formula, space group, system, method, result
AgPdF3, R-3c, -, "r²SCAN linear response, mean field", mean-field Néel temperature T_N from linear-response theory 663 K
NaFeS2, I-42d, -, "r²SCAN linear response, mean field", mean-field Néel temperature T_N from linear-response theory 1559 K
perovskite KNiF3, -, transition: Néel, "PBE+U linear response, mean field", mean-field Néel temperature T_N from linear-response theory 269 K
LuVGe, I4/mmm, transition: Néel, "PBE linear response, mean field", mean-field Néel temperature T_N from linear-response theory 571 K
Ba2CrOsO6, P-6m2, -, "r²SCAN linear response, mean field", mean-field Néel temperature T_N from linear-response theory 995 K
La2GaMoO6, P21/c, transition: Néel, "r²SCAN linear response, mean field", mean-field Néel temperature T_N from linear-response theory 686 K
Cs2TcI5, P4/mmm, transition: Néel, r²SCAN linear response, mean-field Néel temperature T_N from linear-response theory 365 K; Weiss temperature from linear-response exchange parameters -332 K; magnon bandwidth from linear-response theory 54 meV; spin-wave velocity vsw from linear-response theory 46.5 km s⁻¹
CsCoFeSe3, Ama2, -, "r²SCAN linear response, mean field", mean-field Néel temperature T_N from linear-response theory 1457 K
K2NiBr2Cl2, I4/mmm, -, "r²SCAN linear response, mean field", mean-field Néel temperature T_N from linear-response theory 511 K
CuFe2S3, Cc, -, "r²SCAN linear response, mean field", mean-field Néel temperature T_N from linear-response theory 1419 K
VTcCl6, P-1, transition: Néel, "r²SCAN linear response, mean field", mean-field Néel temperature T_N from linear-response theory 398 K
Mg3NiO4, Pm-3m, transition: Néel, "PBE+U linear response, mean field", mean-field Néel temperature T_N from linear-response theory 468 K
CsCoScSe3, Cmcm, transition: Néel, "r²SCAN linear response, mean field", mean-field Néel temperature T_N from linear-response theory 219 K
RbFeZnAs2, P42/mmc, -, "r²SCAN linear response, mean field", mean-field Néel temperature T_N from linear-response theory 1273 K
Fe2O3, Pnnm, transition: Néel, "PBE+U linear response, mean field", mean-field Néel temperature T_N from linear-response theory 1038 K
Cs2MnSnCl6, Fm-3m, transition: Néel, "r²SCAN linear response, mean field", mean-field Néel temperature T_N from linear-response theory 11 K
MnFeO3, Cc, transition: Néel, "r²SCAN linear response, mean field", mean-field Néel temperature T_N from linear-response theory 871 K
Rb2Cr3S4, Cm, transition: Néel, "r²SCAN linear response, mean field", mean-field Néel temperature T_N from linear-response theory 849 K
beta-FeSe, P4/nmm, -, "r²SCAN linear response, mean field", mean-field Néel temperature T_N from linear-response theory 481 K
Sr3Re2O7, I4/mmm, -, "r²SCAN linear response, mean field", mean-field Néel temperature T_N from linear-response theory 1427 K
KFeF5, P4/mmm, -, "r²SCAN linear response, mean field", mean-field Néel temperature T_N from linear-response theory 366 K
ZnCo4O5, I-4m2, transition: Néel, "PBE+U linear response, mean field", mean-field Néel temperature T_N from linear-response theory 153 K
HgAl2CrF8, Cmmm, transition: Néel, "r²SCAN linear response, mean field", mean-field Néel temperature T_N from linear-response theory 381 K
BaFe2O4, Pmna, -, "r²SCAN linear response, mean field", mean-field Néel temperature T_N from linear-response theory 1380 K
LaAc3Fe4O12, C2/m, -, "r²SCAN linear response, mean field", mean-field Néel temperature T_N from linear-response theory 951 K
Mn2O3, Immm, -, "r²SCAN linear response, mean field", mean-field Néel temperature T_N from linear-response theory 835 K
AgOsO3, R-3c, -, "r²SCAN linear response, mean field", mean-field Néel temperature T_N from linear-response theory 755 K
KPdF3, I4/mcm, -, "r²SCAN linear response, mean field", mean-field Néel temperature T_N from linear-response theory 973 K
Cs2MnBr5, P4/mmm, transition: Néel, "r²SCAN linear response, mean field", mean-field Néel temperature T_N from linear-response theory 196 K
TlCoBr3, R-3c, transition: Néel, "PBE+U linear response, mean field", mean-field Néel temperature T_N from linear-response theory 251 K
Li2TcO3, C2/m, -, "r²SCAN linear response, mean field", mean-field Néel temperature T_N from linear-response theory 1431 K
BaCrRuH6, Cc, transition: Néel, "r²SCAN linear response, mean field", mean-field Néel temperature T_N from linear-response theory 136 K